Calculated properties

C2H5* → CH3CH* + H* step on the (001) face of Al/Cu-terminated η2-CuAl, indexed with b < c < a
functional: RPBE//rev-vdW-DF2
remark: not checked against measurements
reaction energy (each species adsorbed separately): 0.64 eV

dissociation of adsorbed CH3CH2OH into adsorbed CH2CH2OH and H on Br-precovered Mo(110) (5.3 Br atoms per nm²), A = 1.12 nm²
functional: optB88-vdW//rev-vdW-DF2
remark: not checked against measurements; the layer rearranges into a higher form than its reference, and a lower one may exist
reaction energy (each species adsorbed separately): 0.06 eV

the reaction Al(N(CH3)2)F2* → Al(N(CH3)2)F* + F* on Al-terminated D023-ZrAl3(110)
functional: rev-vdW-DF2
remark: this method puts whole depositions too far uphill
reaction energy (each species adsorbed separately): 0.26 eV

amorphous Si2N2O, reaction Si-N + HCl → Si-Cl + H-N of one molecule with one Si-N bond, at one 1.72 Å bond picked as typical, with the attacked Si bonded to 4 N, and the leaving N to 3 Si at angles of 118° and 128° to the bond
functional: r2SCAN+rVV10
remark: this method missed its lab check on reaction energies; a learned potential made the glass; other bonds change too; the molecule splits at another bond first; the attacked bond doesn't fully break
reaction energy (from the free gas and the empty glass, negative if favourable): 1.36 eV

AlH(CH3)2* + CuCl* → AlH(CH3)2Cl* + Cu* on Al/Cu-terminated θ-CuAl2(101)
functional: RPBE//rev-vdW-DF2
remark: this method puts whole depositions too far uphill; a bond is so stretched that an adsorbate may be little more than its pieces
reaction energy (each species adsorbed separately): -0.21 eV

otherwise H-terminated InN(0001), reaction AlCH3(g) + NH2* → NH(AlH(CH3))* (insertion in a surface bond) at a surface In atom, fractional H surface coverage 0.75, In-H at a neighbouring site, slab supercell with 1.30 nm² surface area per side
functional: HSE06-D3(BJ)//r2SCAN+rVV10
remark: not checked against measurements; the surface rearranged as it relaxed
reaction energy (from the separated reactants to the product): -3.02 eV

Ge(111), with one H on each top Ge atom, etch step (*Ge)SiHCl2 → *GeH + SiCl2(g) (SiCl2 leaving), 1.25 nm² cell
functional: HSE06-D3(BJ)//r2SCAN+rVV10 with a ωB97M-V cluster correction
remark: r2SCAN+rVV10 missed its lab check on desorption
reaction energy (to the separated products): 2.01 eV

hydrogenated amorphous silicon carbide (a-SiC:H, 42 at.% H, Si40C44H60 cell), reaction Si-H + HBr → Si-Br + H2 of one molecule with one Si-H bond, r(Si–H) = 1.5 Å, one bond selected for low ETS, attacked Si CN = 1 (H) + 3 (C), leaving H CN = 1 (Si)
functional: PBE0-D3(BJ) on r2SCAN+rVV10 geometries
remark: the same calculation in r2SCAN+rVV10 missed its lab check on reaction energies; the glass is a bond-switching model
reaction energy (from the free gas and the empty glass, with the by-product removed to the gas, negative if favourable): -0.71 eV

cyclo[C(CH2CH3)CH(O)CHCHCH]* → EtCp* + O* on Rh(100)
functional: optB88-vdW//rev-vdW-DF2
remark: not checked against measurements
reaction energy (each species adsorbed separately): -0.74 eV

SrTiO3 (amorphous), reaction Sr-O + HF → Sr-F + H-O of one molecule with one Sr-O bond, one representative site: d(Sr–O) = 2.65 Å, attacked Sr neighbors 7 O, leaving O neighbors 1 Ti + 3 Sr, ∠Sr–O–X = 101°, 116°, 125° from this bond
functional: r2SCAN+rVV10
remark: this method missed its lab check on reaction energies; a learned potential made the glass; other bonds change too; the search is unsure in glasses with a metal; the molecule falls apart with no barrier
reaction energy (from the free gas and the empty glass, negative if favourable): -1.07 eV

the reaction Sc(Me-amd)Cp2* + H* → Sc(Me-amd)(Cp)* + CpH* on Sc/Si-terminated ScSi(010) (axes c < a < b), Me-amd: N,N'-dimethylacetamidinate
functional: RPBE//rev-vdW-DF2
remark: this method puts whole depositions too far uphill; an adsorbate's ring lies on the surface, and has nearly left its metal
reaction energy (each species adsorbed separately): 0.03 eV

acac ligand transfer from adsorbed Ir(acac)2 to the Ir(100) surface leaving adsorbed Ir(acac), acac: acetylacetonate
functional: optB88-vdW//rev-vdW-DF2
remark: this method puts whole depositions too far uphill
reaction energy (each species adsorbed separately): -0.29 eV

amorphous ZrO2, reaction Zr-O + CH3OH → Zr-OCH3 + H-O of one molecule with one Zr-O bond, lowest found in a search over such bonds
functional: rev-vdW-DF2 on r2SCAN+rVV10 geometries
remark: the same calculation in r2SCAN+rVV10 missed its lab check on reaction energies; a learned potential made the glass; the search is unsure in glasses with a metal; the attacked bond doesn't fully break
reaction energy (from the free gas and the empty glass, negative if favourable): -0.15 eV

otherwise H-covered AlN(0001), reaction H2(g) + C2H5* → H* + C2H6(g) (exchange with a surface group; the molecule's H atom bonds to the surface group's C atom, and the rest of the molecule stays on the surface) at a surface Al atom, H on three top atoms in four, a neighbouring Al bears H, 1.00 nm² cell
functional: ωB97M-V//r2SCAN+rVV10
remark: not checked against measurements
reaction energy (from the separated reactants to the separated products): 0.33 eV
reaction energy (from the separated reactants to the separated products, at the best site found): 0.18 eV

the reaction SiClI2* → SiClI* + I* on Ni/Si-terminated NiSi(010) (axes b < a < c)
functional: RPBE//rev-vdW-DF2
remark: not checked against measurements
reaction energy (each species adsorbed separately): -0.87 eV

amorphous Si3N4 with 4.3 NH2 and 4.3 NH per nm², etch step (*N)2SiF2 + HCl(g) → (*N)SiClF2 + *NH (HCl breaking the Si-N back bond; once the site has reacted with 1 HF), at the Si that starts bonded to F at 1.59, F at 1.60, N at 1.71 and N at 1.73 Å, whose 1.71 Å bond breaks, 1.16 nm² cell
functional: r2SCAN+rVV10
remark: not checked against measurements; its edge-sharing tetrahedra may be unusually reactive; one patch of a glass that a learned potential made; one site of one small amorphous model; the surface is metastable, as it has a lower form
reaction energy (from the separated reactants to the product): -0.38 eV

Nb2O5 (amorphous), reaction Nb-O + HF → Nb-F + H-O of one molecule with one Nb-O bond, averaged over 3 representative bonds
functional: rev-vdW-DF2 on r2SCAN+rVV10 geometries
remark: the same calculation in r2SCAN+rVV10 missed its lab check on reaction energies; a learned potential made the glass; the search is unsure in glasses with a metal; many such bonds gave no path; at some sites the attacked bond doesn't fully break
reaction energy (from the free gas and the empty glass, negative if favourable): -0.32 eV

the reaction C2H6* → C2H5* + H* on Mo/Si-terminated tetragonal MoSi2(110)
functional: r2SCAN+rVV10//rev-vdW-DF2
remark: not checked against measurements
reaction energy (each species adsorbed separately): 0.53 eV

hydroxylated α-cristobalite SiO2(101) with 4.9 single silanols per nm², reaction O-V(NMe2)3* → O-VH(NMe2)2* + MeN=CH2 (β-hydride elimination; following O-H* + V(NMe2)4 → O-V(NMe2)3* + HNMe2; the grafted V is bonded to one O of the surface), surface supercell of 1.63 nm²
functional: r2SCAN+rVV10
remark: not checked against measurements; the initial surface has a lower form; the reference surface isn't in its lowest form
reaction energy (to the separated products): 2.21 eV
reaction energy (to the separated products, at the best site found): 2.10 eV
reaction energy (to the adsorbed products, before desorption): 1.30 eV

Ti(CH3)Cl2* dissociation into Ti(CH3)Cl* and Cl* on the Si-terminated C49-TiSi2(021) surface (a < c < b)
functional: r2SCAN+rVV10//rev-vdW-DF2
remark: this method puts whole depositions too far uphill; the surface itself rearranges
reaction energy (each species adsorbed separately): -0.33 eV

surface reaction Al(C2H5)2_ads → Al(C2H5)_ads + C2H5_ads on NiAl(100), Al termination
functional: optB88-vdW//rev-vdW-DF2
remark: this method puts whole depositions too far uphill
reaction energy (each species adsorbed separately): -0.87 eV

Pt(111) surface, no adsorbates or surface termination groups, reaction SiH2Cl* → SiH2* + Cl* (further dissociation; following SiH2Cl2 → SiH2Cl* + Cl*; the grafted Si is bonded to one Pt of the surface), surface supercell of 1.07 nm²
functional: rev-vdW-DF2//r2SCAN+rVV10
remark: not checked against measurements; its electronic state is in doubt
reaction energy: 0.12 eV
reaction energy (to the product, at the best site found): 0.09 eV

the reaction Si(CH3)2(N(CH3)2)* → Si(CH3)(N(CH3)2)* + CH3* on W(110)
functional: optB88-vdW//rev-vdW-DF2
remark: not checked against measurements
reaction energy (each species adsorbed separately): -0.45 eV

2×1-reconstructed Si0.5Ge0.5(100) surface, one F per dimer atom, etch step (*Ge)(*Si)(*SiF)GeF + F(g) → (*Si)(*SiF)GeF2 + *Ge• (F• breaking the Ge-Ge back bond), at a site where one Ge atom starts bonded to F at 1.74, Si at 2.40, Si at 2.47, Ge at 2.44 Å, 1.22 nm² cell
functional: RPBE//r2SCAN+rVV10
remark: not checked against measurements; its electronic state is in doubt; one random arrangement of the alloy
reaction energy (from the separated reactants to the product): -2.78 eV